Calculated properties

formula, system, functional, quadrupole coupling eQVzz/h of ²³Na [MHz], field-gradient asymmetry η, net spin on the atom (in its Voronoi cell) [electrons]
zincite (zinc oxide), "Na-Ag pair (Na_Zn–Ag_Zn), charge 0, spin 1, about Cs symmetry, nucleus: Na with 4 O at 2.17 to 2.24 Å, part of the defect, 3.2 Å from the atom with the most spin", HSE06, 1.91, 0.15, 0.001